Relaxed structures from a DFT study of the etch step *AlCl2 + HCl(g) → *AlCl2-Cl + H (on 1 O) (HCl splitting its H-Cl bond; once the site has reacted with 2 HCl) on bare amorphous Al2O3

They can include metastable forms, forms that only their symmetry keeps from distorting, and reference structures, such as a clean host or a free molecule. Many lattices were held, and may come from another functional. Learned potentials proposed many of the starting structures, and made any amorphous part.

A slab (36 Al, 2 Cl, 8 H and 57 O atoms), relaxed in r2SCAN+rVV10 with the first 52 atoms held:
103
Lattice="10.3634 0 0 -0.0736 10.699 0 0 0 27.5" pbc="T T F"
H 0.559 4.656 6
H 9.607 0.713 6.199
H 5.632 10.403 6.731
O 0.467 5.129 6.829
O 9.748 10.666 6.761
H 9.216 6.821 7.071
O 5.081 10.394 7.52
H 5.85 3.325 7.611
H 1.074 0.032 7.696
O 8.667 6.339 7.703
O 9.895 2.857 7.856
O 7.309 9.059 7.923
O 7.394 1.112 8.008
O 5.21 2.731 8.013
O 2.407 3.369 8.13
Al 9.449 4.684 8.081
Al 1.776 5.05 8.104
O 2.843 6.349 8.106
Al 8.641 10.293 8.097
O 1.708 0.529 8.281
Al 1.059 2.227 8.485
Al 5.694 1.061 8.626
O 7.882 4.029 8.639
O 9.609 8.793 8.656
Al 8.473 2.212 8.85
Al 5.698 9.097 8.78
Al 8.071 7.672 8.858
O 3.776 9.044 9.201
Al 3.864 3.176 9.336
O 0.419 4.942 9.326
O 9.387 0.712 9.424
Al 3.141 7.388 9.432
O 4.031 1.361 9.509
O 6.329 7.542 9.528
Al 2.936 10.63 9.5
O 5.972 10.427 9.972
Al 6.879 4.149 10.114
O 0.801 2.328 10.245
O 5.134 4.168 10.174
Al 10.305 8.272 10.16
O 1.593 7.613 10.329
O 9.011 7.104 10.36
O 7.605 2.534 10.503
O 2.728 4.054 10.619
Al 0.226 0.58 10.739
O 4.096 6.629 10.674
Al 0.954 4.024 10.781
O 1.936 10.629 10.955
O 7.274 5.504 11.122
Al 5.875 6.843 11.183
O 9.971 9.604 11.252
Al 4.009 4.947 11.604
Al 5.882 10.108 11.679
Al 8.949 6.031 11.762
Al 8.114 1.807 11.976
O 10.158 4.66 11.984
Al 1.862 7.159 12.049
O 9.792 1.353 12.176
O 6.269 8.392 12.164
O 7.288 0.329 12.437
O 0.139 7.333 12.47
O 5.218 5.937 12.641
O 4.407 10.546 12.577
O 4.55 3.453 12.7
O 2.474 5.622 12.662
Al 2.511 10.369 12.683
O 2.614 8.505 12.914
Al 10.105 8.98 12.903
O 2.3 1.435 13.314
O 7.564 2.733 13.423
O 8.532 5.869 13.487
Al 0.498 1.311 13.634
O 0.789 10.239 13.558
Al 3.457 2.616 13.848
Al 5.9 3.22 13.839
Al 6.91 8.342 13.829
O 8.568 8.994 13.77
Al 9.969 4.759 13.895
O 0.092 2.995 14.094
Al 7.904 10.607 14.067
Al 4.895 0.045 14.353
Al 5.126 6.025 14.359
O 4.986 1.801 14.534
Al 2.36 5.385 14.462
O 6.371 9.914 14.606
Al 2.864 8.327 14.688
O 9.089 0.961 14.841
Al 8.838 2.67 14.755
O 0.7 5.77 14.846
O 2.978 3.875 14.877
O 6.099 4.623 14.887
O 3.564 6.685 14.905
O 6.465 7.062 14.867
O 3.541 9.852 15.033
Al 7.683 5.64 15.055
O 8.73 4.239 15.371
O 1.283 8.18 15.49
H 1.009 8.996 15.958
O 8.752 6.634 16.155
Al 0.209 6.89 16.306
H 8.398 7.4 16.639
Cl 9.83 8.841 17.479
Cl 1.302 5.847 17.797

A slab (36 Al, 3 Cl, 9 H and 57 O atoms), relaxed in r2SCAN+rVV10 with the first 52 atoms held:
105
Lattice="10.3634 0 0 -0.0736 10.699 0 0 0 27.5" pbc="T T F"
H 0.559 4.656 6
H 9.607 0.713 6.199
H 5.632 10.403 6.731
O 0.467 5.129 6.829
O 9.748 10.666 6.761
H 9.216 6.821 7.071
O 5.081 10.394 7.52
H 5.85 3.325 7.611
H 1.074 0.032 7.696
O 8.667 6.339 7.703
O 9.895 2.857 7.856
O 7.309 9.059 7.923
O 7.394 1.112 8.008
O 5.21 2.731 8.013
O 2.407 3.369 8.13
Al 9.449 4.684 8.081
Al 1.776 5.05 8.104
O 2.843 6.349 8.106
Al 8.641 10.293 8.097
O 1.708 0.529 8.281
Al 1.059 2.227 8.485
Al 5.694 1.061 8.626
O 7.882 4.029 8.639
O 9.609 8.793 8.656
Al 8.473 2.212 8.85
Al 5.698 9.097 8.78
Al 8.071 7.672 8.858
O 3.776 9.044 9.201
Al 3.864 3.176 9.336
O 0.419 4.942 9.326
O 9.387 0.712 9.424
Al 3.141 7.388 9.432
O 4.031 1.361 9.509
O 6.329 7.542 9.528
Al 2.936 10.63 9.5
O 5.972 10.427 9.972
Al 6.879 4.149 10.114
O 0.801 2.328 10.245
O 5.134 4.168 10.174
Al 10.305 8.272 10.16
O 1.593 7.613 10.329
O 9.011 7.104 10.36
O 7.605 2.534 10.503
O 2.728 4.054 10.619
Al 0.226 0.58 10.739
O 4.096 6.629 10.674
Al 0.954 4.024 10.781
O 1.936 10.629 10.955
O 7.274 5.504 11.122
Al 5.875 6.843 11.183
O 9.971 9.604 11.252
Al 4.009 4.947 11.604
Al 5.87 10.115 11.682
Al 8.922 6.03 11.782
O 10.188 4.694 11.927
Al 8.102 1.83 11.993
Al 1.837 7.152 12.057
O 9.785 1.382 12.171
O 6.267 8.398 12.177
O 7.277 0.344 12.436
O 0.091 7.311 12.488
O 5.218 5.942 12.627
O 4.386 10.549 12.577
O 4.52 3.45 12.693
O 2.462 5.623 12.685
Al 2.475 10.39 12.7
O 2.561 8.512 12.919
Al 10.097 8.986 12.909
O 2.233 1.466 13.326
O 7.543 2.742 13.441
O 8.566 5.624 13.552
O 0.759 10.256 13.564
Al 0.421 1.332 13.675
Al 10.143 4.791 13.74
Al 3.429 2.615 13.846
Al 5.871 3.219 13.84
O 8.558 9.012 13.769
Al 6.905 8.365 13.854
O -0.007 3.07 14.135
Al 7.901 10.632 14.06
Al 5.161 6.052 14.345
Al 4.882 0.053 14.352
O 4.955 1.802 14.527
Al 2.411 5.398 14.514
O 6.368 9.937 14.616
Al 2.853 8.337 14.688
O 9.11 0.994 14.805
Al 8.762 2.72 14.839
O 0.733 5.772 14.822
O 6.53 7.037 14.847
O 2.939 3.851 14.888
O 6.039 4.622 14.856
O 3.599 6.714 14.897
O 3.517 9.869 15.019
Al 7.681 5.532 15.157
O 1.285 8.182 15.509
O 8.4 4.032 15.816
H 1.046 8.968 16.04
O 8.849 6.634 16.06
Al 0.273 6.85 16.339
H 8.447 7.224 16.719
H 7.628 4.412 17.348
Cl 1.473 5.681 17.656
Cl 9.992 8.607 17.713
Cl 6.807 5.187 18.032

A slab (36 Al, 3 Cl, 9 H and 57 O atoms), relaxed in r2SCAN+rVV10 with the first 52 atoms held:
105
Lattice="10.3634 0 0 -0.0736 10.699 0 0 0 27.5" pbc="T T F"
H 0.559 4.656 6
H 9.607 0.713 6.199
H 5.632 10.403 6.731
O 0.467 5.129 6.829
O 9.748 10.666 6.761
H 9.216 6.821 7.071
O 5.081 10.394 7.52
H 5.85 3.325 7.611
H 1.074 0.032 7.696
O 8.667 6.339 7.703
O 9.895 2.857 7.856
O 7.309 9.059 7.923
O 7.394 1.112 8.008
O 5.21 2.731 8.013
O 2.407 3.369 8.13
Al 9.449 4.684 8.081
Al 1.776 5.05 8.104
O 2.843 6.349 8.106
Al 8.641 10.293 8.097
O 1.708 0.529 8.281
Al 1.059 2.227 8.485
Al 5.694 1.061 8.626
O 7.882 4.029 8.639
O 9.609 8.793 8.656
Al 8.473 2.212 8.85
Al 5.698 9.097 8.78
Al 8.071 7.672 8.858
O 3.776 9.044 9.201
Al 3.864 3.176 9.336
O 0.419 4.942 9.326
O 9.387 0.712 9.424
Al 3.141 7.388 9.432
O 4.031 1.361 9.509
O 6.329 7.542 9.528
Al 2.936 10.63 9.5
O 5.972 10.427 9.972
Al 6.879 4.149 10.114
O 0.801 2.328 10.245
O 5.134 4.168 10.174
Al 10.305 8.272 10.16
O 1.593 7.613 10.329
O 9.011 7.104 10.36
O 7.605 2.534 10.503
O 2.728 4.054 10.619
Al 0.226 0.58 10.739
O 4.096 6.629 10.674
Al 0.954 4.024 10.781
O 1.936 10.629 10.955
O 7.274 5.504 11.122
Al 5.875 6.843 11.183
O 9.971 9.604 11.252
Al 4.009 4.947 11.604
Al 8.947 6.031 11.75
Al 5.87 10.125 11.68
Al 8.122 1.862 12.023
O 10.138 4.638 11.986
Al 1.864 7.164 12.046
O 9.799 1.363 12.174
O 6.253 8.403 12.158
O 7.282 0.355 12.405
O 0.146 7.331 12.468
O 2.464 5.613 12.636
O 5.211 5.939 12.637
O 4.391 10.534 12.601
O 4.568 3.447 12.726
Al 2.491 10.364 12.684
O 2.609 8.49 12.949
Al 10.091 8.975 12.894
O 2.285 1.415 13.337
O 7.592 2.681 13.544
O 8.517 5.914 13.457
O 0.796 10.205 13.562
Al 0.458 1.286 13.662
Al 6.898 8.362 13.819
O 8.553 9.004 13.75
Al 3.455 2.597 13.851
Al 5.922 3.191 13.884
Al 9.916 4.718 13.88
Al 7.903 10.639 14.015
O 0.109 2.984 14.163
Al 4.88 0.027 14.379
Al 2.345 5.351 14.411
Al 5.109 6.016 14.351
O 4.964 1.784 14.567
O 6.384 9.94 14.601
Al 2.851 8.298 14.719
O 9.167 0.902 14.788
O 0.691 5.747 14.823
O 2.958 3.856 14.878
O 6.093 4.635 14.895
O 3.539 6.643 14.908
O 6.43 7.082 14.853
Al 7.66 5.681 15.003
Al 8.964 2.638 15.056
O 3.575 9.791 15.102
O 8.733 4.319 15.316
O 1.335 8.071 15.664
O 8.741 6.73 16.078
Al 0.189 6.731 16.325
H 1.153 8.825 16.256
H 8.387 7.405 16.673
Cl 9.575 2.394 17.345
H 10.237 3.661 17.432
Cl 0.838 5.108 17.728
Cl 10.172 8.265 17.989

A slab (36 Al, 3 Cl, 9 H and 57 O atoms), relaxed in r2SCAN+rVV10 with the first 52 atoms held:
105
Lattice="10.3634 0 0 -0.0736 10.699 0 0 0 27.5" pbc="T T F"
H 0.559 4.656 6
H 9.607 0.713 6.199
H 5.632 10.403 6.731
O 0.467 5.129 6.829
O 9.748 10.666 6.761
H 9.216 6.821 7.071
O 5.081 10.394 7.52
H 5.85 3.325 7.611
H 1.074 0.032 7.696
O 8.667 6.339 7.703
O 9.895 2.857 7.856
O 7.309 9.059 7.923
O 7.394 1.112 8.008
O 5.21 2.731 8.013
O 2.407 3.369 8.13
Al 9.449 4.684 8.081
Al 1.776 5.05 8.104
O 2.843 6.349 8.106
Al 8.641 10.293 8.097
O 1.708 0.529 8.281
Al 1.059 2.227 8.485
Al 5.694 1.061 8.626
O 7.882 4.029 8.639
O 9.609 8.793 8.656
Al 8.473 2.212 8.85
Al 5.698 9.097 8.78
Al 8.071 7.672 8.858
O 3.776 9.044 9.201
Al 3.864 3.176 9.336
O 0.419 4.942 9.326
O 9.387 0.712 9.424
Al 3.141 7.388 9.432
O 4.031 1.361 9.509
O 6.329 7.542 9.528
Al 2.936 10.63 9.5
O 5.972 10.427 9.972
Al 6.879 4.149 10.114
O 0.801 2.328 10.245
O 5.134 4.168 10.174
Al 10.305 8.272 10.16
O 1.593 7.613 10.329
O 9.011 7.104 10.36
O 7.605 2.534 10.503
O 2.728 4.054 10.619
Al 0.226 0.58 10.739
O 4.096 6.629 10.674
Al 0.954 4.024 10.781
O 1.936 10.629 10.955
O 7.274 5.504 11.122
Al 5.875 6.843 11.183
O 9.971 9.604 11.252
Al 4.009 4.947 11.604
Al 5.903 10.14 11.677
O 10.102 4.66 11.828
Al 8.902 5.981 11.825
Al 8.153 1.845 11.959
Al 1.822 7.125 12.06
O 9.826 1.395 12.172
O 6.315 8.432 12.16
O 7.297 0.394 12.442
O 5.147 5.982 12.624
O 0.088 7.318 12.572
O 4.415 10.545 12.573
O 4.499 3.505 12.728
O 2.091 5.501 12.651
Al 2.514 10.388 12.701
O 2.588 8.467 12.933
Al 10.129 9.027 12.918
O 7.603 2.838 13.344
O 2.318 1.48 13.357
Al 0.349 5.054 13.546
O 0.814 10.291 13.557
Al 0.506 1.407 13.655
O 8.814 5.529 13.692
Al 5.921 3.239 13.781
Al 6.975 8.476 13.825
O 8.622 9.142 13.808
Al 3.464 2.665 13.914
O 0.225 3.236 14.026
Al 8.04 0.071 14.081
Al 4.926 0.071 14.342
Al 5.241 6.05 14.339
O 5.027 1.821 14.495
Al 8.935 3 14.559
O 6.44 10.026 14.631
O 9.189 1.216 14.723
O 6.63 7.077 14.694
Al 2.936 8.275 14.68
O 6.18 4.632 14.761
O 3.688 6.661 15.002
O 3.605 9.817 15.006
O 3.064 3.792 15.11
O 0.921 5.789 15.096
Al 7.761 5.674 15.273
Al 2.565 5.325 15.549
O 1.415 8.261 15.642
O 8.53 4.023 15.894
O 9.014 6.827 16.052
H 1.337 9.071 16.171
Al 0.396 6.942 16.42
H 8.089 3.861 16.742
H 8.538 7.176 16.828
Cl 6.718 5.749 17.394
Cl 2.126 5.742 17.653
Cl 0.008 8.161 18.206
